DFT results

| Crystal | Method | Remark | n-type Schottky barrier [eV] | p-type Schottky barrier [eV] |
|---|---|---|---|---|
| Pbam lead zirconate (011) contacted by Pbcn dimolybdenum carbide (101) | r²SCAN+rVV10 with HSE06 band edges | this method failed a lab check: a barrier's change between two metals on one substrate | 1.01 | 2.53 |
| I4_1/a calcium molybdate (001) contacted by Im-3m niobium(100) | r²SCAN+rVV10 with HSE06 band edges | this method failed a lab check: a barrier's change between two metals on one substrate | 0.344 | 4.48 |
| I23 bismuth silicon oxide (100) contacted by Fm-3m hafnium carbide (100) | r²SCAN+rVV10 with HSE06 band edges | this method failed a lab check: a barrier's change between two metals on one substrate | 1.09 | 2.28 |
| Fm-3m rubidium iodide (100) contacted by Pm-3n V3Sn(100) | r²SCAN+rVV10 with HSE06 band edges | this method failed a lab check: a barrier's change between two metals on one substrate | 1.39 | 3.21 |
| Cmcm BaPdS2(110) contacted by Im-3m tantalum(110) | r²SCAN+rVV10 with HSE06 band edges | this method failed a lab check: a barrier's change between two metals on one substrate | -0.146 | 1.35 |
| single-layer zirconium disulfide contacted by zirconium silicon telluride | r²SCAN+rVV10 with HSE06 band edges | this method failed a lab check: a barrier's change between two contacts, against spectra | 0.282 | 1.70 |
| Fm-3m strontium oxide (100) contacted by P6/mmm tantalum diboride (0001) | r²SCAN+rVV10 with HSE06 band edges | this method failed a lab check: a barrier's change between two metals on one substrate | 0.309 | 4.47 |
| P-3m1 Ta2C(01-11) on Pnma SrHfO3(010) | r²SCAN+rVV10 with HSE06 band edges | this method failed a lab check: a barrier's change between two metals on one substrate | 1.60 | 4.14 |
| single-layer molybdenum disulfide contacted by titanium(10-11) | r²SCAN+rVV10 with HSE06 band edges | the sheet didn't stay whole; this method failed a lab check: a barrier's change between two contacts, against spectra | 0.991 | 1.09 |
| P-62m SrAs(10-10) contacted by Fm-3m neodymium monoselenide (100) | r²SCAN+rVV10 with HSE06 band edges | this method failed a lab check: a barrier's change between two metals on one substrate; 4f levels left out | -0.0460 | 0.617 |
| I-4 zinc gallium selenide (100) contacted by P6/mmm SrAg5(10-10) | r²SCAN+rVV10 with HSE06 band edges | this method failed a lab check: a barrier's change between two metals on one substrate | 1.02 | 1.41 |
| tantalum digermanide/germanium(001) interface | r²SCAN with HSE06 band edges | - | 0.614 | 0.0384 |
| R-3m Ba2NF(10-14) contacted by I4_1/amd dimolybdenum nitride (101) | r²SCAN+rVV10 with HSE06 band edges | this method failed a lab check: a barrier's change between two metals on one substrate | 0.241 | 1.60 |
| Fm-3m sodium selenide (110) contacted by I4_1/amd Zr9S2(110) | r²SCAN+rVV10 with HSE06 band edges | this method failed a lab check: a barrier's change between two metals on one substrate | 0.246 | 2.70 |
| Pm-3m TmTl(110) on I4/mmm Ba4As2O(001), fit 2 | r²SCAN+rVV10 with HSE06 band edges | this method failed a lab check: a barrier's change between two metals on one substrate; 4f levels left out | -0.0618 | 1.19 |
| single-layer gallium selenide contacted by niobium(110) | r²SCAN+rVV10 with HSE06 band edges | the sheet didn't stay whole; this method failed a lab check: a barrier's change between two contacts, against spectra | 1.37 | 1.62 |